DFT (r2SCAN) run on Cu (copper) [No. 225], Al_Cu–F_Cu defect pair, separated by 1.80 Å, their lattice sites by 2.53 Å, 4 host atoms adjacent to both, 108-site supercell finished: relaxation volume difference ΔΩ_rel (pair minus sum of isolated defects) = 1.7 Å^3, largest displacement among the host lattice atoms = 0.13 angstrom, Bader charge on Al = 1.90 e, closest Al-Cu contact = 2.51 angstrom, off-centre shift of aluminum relative to its lattice site = 0.04 angstrom, Bader charge on F = -0.88 e